First-principles data

formula, symmetry, case, method, remark, result
Cd adatom on a free-standing 1T-ZrS2 monolayer containing a single top-layer S vacancy, -, "relaxed adsorption configuration, approached from below", r²SCAN+rVV10, this method missed its lab check, z coordinate relative to the sheet's mid-plane -4.19 Å
diamond-structure Si (Fd-3m) in which Se replaces 1.56% of the atoms (N_Se = 7.7×10²⁰ cm⁻³), -, "neutral dopants in a periodic supercell, undoped r2SCAN lattice parameters, without SOC", HSE06 on r²SCAN geometries, not checked against measurements; its carriers are neither clearly free nor bound; the conduction band edge is ill-defined, doping-induced energy shift of the bottom level of the split CB edge manifold -0.313 eV; unfolding weight of the lowest-energy CBM sublevel 48 %; ΔE of the second-lowest split CBM level (doped minus undoped) 0.027 eV; spectral weight carried by the second-lowest level arising from the conduction-band-edge splitting 27 %; energy shift upon doping of the third-lowest level of the split conduction band minimum 0.280 eV; spectral weight of the third-lowest level into which the conduction band edge splits 22 %
β-Si3N4(0001) with 6.0 OH and 6.0 NH per nm², -, "N atom (in C16H40N4Ta, which has no bond to the surface; bonded to C and Ta) of reacted Ta(NtBu)(NEt2)3 (turned into C16H40N4Ta (with H from the slab, with no bond to the surface)), coverage 0.67 per nm²", HSE06 ΔSCF on r²SCAN+rVV10 geometries, "not checked against measurements; the surface is metastable, as it has a lower form; other products may be lower", core-level N 1s binding-energy shift (relative to N bonded to C and Ta in gaseous Ta(NtBu)(NEt2)3) 1.32 eV
RuSi, "Pm-3m, cubic", "vacancy-mediated migration of osmium, substitutional on the Ru site, paired with V_Ru", PBEsol on r²SCAN geometries, not checked against measurements; sensitive to the numerical settings; activation energies built on it missed their lab check, "3D migration barrier 4.59 eV; highest transition-state energy among the impurity hops, referenced to the ground-state impurity–vacancy complex 4.59 eV"
HI* dissociation to H* and I* on the Si/Ti-terminated Ti5Si3(0001) surface, -, -, rev-vdW-DF2, not checked against measurements; the program warned about an electronic state, "reaction energy relative to isolated adsorbed species, without coadsorbate interactions -3.44 eV"
Mo3Al, "Pm-3n, cubic", "vacancy-mediated migration of chromium, Mo-substitutional, in a pair with V_Mo, rich limits at Δμi = 0 or zero vacancy formation energy, whichever is reached first, without other compounds", optB86b-vdW on r²SCAN geometries, the same calculation in r2SCAN missed its lab check; an upper bound; diffusion in real samples may be far faster, "activation energy of diffusion with equilibrium vacancies, Mo-rich 6.17 eV; activation energy of diffusion with equilibrium vacancies, Al-rich 5.87 eV"
copper diffusion along the Σ5 (310)[001] symmetric tilt grain boundary in fcc iridium, -, -, PBEsol, the same calculation in r2SCAN missed its lab check, "[001] diffusion activation energy, migration plus any defect formation 2.29 eV; [1-30] diffusion activation energy, migration plus any defect formation 2.25 eV; activation energy difference relative to bulk diffusion, along the easiest direction -2.11 eV; activation energy in the easiest direction minus the bulk value, plus the segregation energy -2.34 eV"
a-InGaZnO (In:Ga:Zn = 2:1:1), -, "O atom (bonded to 2 In, 1 Ga and 1 Zn; 3.96 Å from the defect) at interstitial H (charge +1; as a hydroxyl; nearest metals Zn at 2.5 Å, In at 2.6 Å, Zn at 2.7 Å, Ga at 2.9 Å and Zn at 2.9 Å)", r²SCAN, such values missed their lab check; a learned potential made the glass; includes a lasting rearrangement of the glass, electric quadrupole coupling constant C_Q of the O-17 nucleus -3.42 MHz; electric field gradient asymmetry parameter 0.57
amorphous InGaZnO4 bearing 6.9 OH groups per square nanometer, -, "N atom (in C12H33N4Zr; bonded to 2 C and Zr, and to Ga of the surface) of reacted Zr(NEtMe)4 (turned into C12H33N4Zr (with H from the slab, on Ga and O)), adsorbate coverage of 0.43 per nm²", r²SCAN ΔSCF on r²SCAN+rVV10 geometries, "not checked against measurements; one small patch, and a learned potential made the glass; the surface is metastable, as it has a lower form; other products may be lower", N 1s binding energy shift relative to N bonded to 2 C and Zr in gas-phase TEMAZ 0.34 eV; initial-state part of the N 1s shift (relative to N bonded to 2 C and Zr in gaseous Zr(NEtMe)4) 1.12 eV; final-state (screening) part of the N 1s shift (relative to N bonded to 2 C and Zr in gaseous Zr(NEtMe)4) -0.78 eV
transition state for C diffusion into Ru(10-11), -, "C coverage 1.5 × 10¹⁴ cm⁻², lowest-energy adsorption site ↔ lowest-energy subsurface site no deeper than 2.15 Å", rev-vdW-DF2, -, largest atomic displacement in the host lattice 1.00 Å; elastic strain energy stored in the host lattice 1.67 eV
the gas-phase oxidative addition Co(CH2CHCH2)(CO)2 + HI → CoH(CH2CHCH2)I(CO)2, -, -, ωB97X-D3(BJ), "a species has a lower, rearranged form; the path may end in a higher isomer of the product", "I–H distance in the product (broken bond) 4.03 Å; I-H Mayer BO (cleaved bond, product) 0.06; product Co-I bond length (bond formed by the reaction) 2.60 Å; Co–I Mayer bond order in the product (new bond) 0.77; product Co-H bond length (bond formed by the reaction) 1.45 Å; Co–H Mayer bond order in the product (new bond) 0.78"
a-InGaZnO (In:Ga:Zn = 1:4:1), -, "O atom (bonded to 2 In and 1 Zn; 3.62 Å from the defect) at interstitial H (charge +1; as a hydroxyl; nearest metals Ga at 2.3 Å, Zn at 2.3 Å, Ga at 2.4 Å, Ga at 2.5 Å and In at 2.8 Å)", HSE06 on r²SCAN geometries, such values missed their lab check; a learned potential made the glass, electric quadrupole coupling constant C_Q of the O-17 nucleus 5.26 MHz
"fluorinated (0001)-oriented alpha-phase Al2O3, fluorine areal density 10.2×10¹⁴ cm⁻²", -, "top Al atom (originally bonded to 3 F and 3 O) carrying 2 THF, reconstructed surface, 1.37 nm² cell", r²SCAN+rVV10, "a state may be metastable; the surface has many rebuilt forms, and lower ones may exist", q_Bader(Al) 2.61 e; combined Bader charge of the ligands 0.07 e; outward shift of the Al atom 0.23 Å; bond length from the Al atom to its nearest bonded surface atom 1.78 Å; remaining back-bond count of the Al atom to the surface 4
bare Pt(111) surface, -, "C atom (in CO; bonded to O, and to 2 Pt of the surface) of the adsorbed product of the step CoCp(CO)2 → Co(C5H5)(CO)* + CO*, adsorbate coverage of 0.94 per nm²", r²SCAN ΔSCF on r²SCAN+rVV10 geometries, not checked against measurements; not fully relaxed in its magnetic state; the product may have lower forms, "C 1s binding energy shift vs. C bound to O and Co in gaseous CpCo(CO)2 (adsorbate-free surface's work function added) -0.97 eV; initial-state part of the C 1s shift (relative to C bonded to O and Co in gaseous CoCp(CO)2, after adding the adsorbate-free surface's work function) 1.82 eV; final-state (screening) part of the C 1s shift (relative to C bonded to O and Co in gaseous CoCp(CO)2, after adding the adsorbate-free surface's work function) -2.79 eV"
RuO2, "P42/mnm, tetragonal", "bound N–vacancy pair, with the vacancy on the O site,, N coordinated by 3 Ru", r²SCAN, "run without spin, though r2SCAN would give the crystal moments; rough, from a coarse k-mesh", relaxation volume -0.1 Å3
clean 2×1-reconstructed Si(001) surface, -, "band of the antisymmetric Si-C stretch of C bonded to four Si (mixed with the rock of SiH3 bonded to Si; rock of SiH2 bonded to C and Si; the lower in wavenumber of 2 such; one mode per cell) at the reacting site after the step Si2H6(g) → Si2H5* + H* (at the two atoms of one dimer (bare Si and bare C)), slab model with a cell area of 2.4 nm²", rev-vdW-DF2, "the product may have lower forms; less sure, as it couples to atoms that were held", harmonic wavenumber 509 1/cm
bare Cu(111) surface, -, "C atom (bonded to 3 H and C; one of 2 alike) of intact adsorbed Et2S, adsorbate coverage of 1.14 per nm²", r²SCAN+rVV10, -, carbon–hydrogen bond length 1.09 Å; carbon–carbon bond length 1.51 Å; height h above the top non-H atom of the adsorbate-free slab 3.6 Å
amorphous HfO2 between TaN(001) electrodes with 4.8 more O per nm², -, Hf atom (bonded to 1 H at 2.00 Å and 5 O at 2.01 to 2.27 Å; bonded to the added H; 3.4 Å into the amorphous HfO2 from the electrode's outer plane) at interstitial H (1.8 Å into the amorphous HfO2 from the electrode's outer plane) in a stack, r²SCAN ΔSCF, "atoms' shifts narrowly missed their lab check; one small model of the interface; the stack has a lower, rebuilt form; a final state screened by an electron from the metal, up to 1 eV under the poorly screened one; the oxide's binding energies are probably too high", "Hf 4f core-level shift relative to the free HfF4 molecule (solid BE from EF, molecular BE from E_vac) -8.15 eV"
orthorhombic Ta3N5, -, "Bi_Ta defect, 4c site, 6-fold coordinated by nitrogen, average site–N distance 2.08 Å", r²SCAN with HSE06 band edges, such peaks were too low in GaN, PL band maximum ħω_max for radiative capture of a VBM hole in charge state -2 0.90 eV
a-InGaZnO (In:Ga:Zn = 10:1:1), -, "In atom (bonded to 5 O; 3.00 Å from the defect) at an O vacancy holding one H (charge -1; as H on metal; the missing O was bonded to 3 In; nearest metals In at 1.8 Å, In at 2.2 Å, In at 2.2 Å, In at 2.9 Å and In at 3.6 Å)", HSE06 on r²SCAN geometries, "such values missed their lab check, which had only other elements; a learned potential made the glass; it may ionize in a larger cell; metals trap two of the electrons, and in HSE06 such forms are almost never as stable as charge +1", indium-115 quadrupolar coupling C_Q -98 MHz
"SiH3Cl/ScSi(010) (Sc/Si-terminated, axis convention c < a < b)", -, -, rev-vdW-DF2, "this method missed its lab check on binding energies; some starts fell apart, so it may be short-lived", harmonic Gibbs free energy of adsorption at 10 Pa and 200 °C -0.12 eV; harmonic Gibbs free energy of adsorption at 10 Pa and 300 °C 0.13 eV; harmonic Gibbs free energy of adsorption at 10 Pa and 400 °C 0.38 eV
non-crystalline GeSe, -, one He atom, r²SCAN on r²SCAN+rVV10 geometries, not checked against measurements; a learned potential made the glass, "solution energy at the most stable site (relative to the free gas, negative if bound, median of 5 cells) 0.11 eV"
amorphous SiO2 slab bearing 4.1 OH per square nanometer of surface, -, "band of the bend of OH bonded to Si (the lower in wavenumber of 2 such; 2 modes per cell) at the reacting site after the step O-H* + SiMe3(OMe) → O-SiMe2(OMe)* + CH4, slab model with a cell area of 1.5 nm²", PBEsol, "such values missed their lab check in r2SCAN+rVV10; one small patch, and a learned potential made the glass; the product may have lower forms", intensity-weighted mean harmonic frequency 1109 1/cm
RuAl, "Pm-3m, cubic", "vacancy-mediated migration of yttrium, substitutional on the Ru site, paired with V_Ru", r²SCAN, not checked against measurements, "vacancy–solute binding energy, positive for attraction 0.25 eV"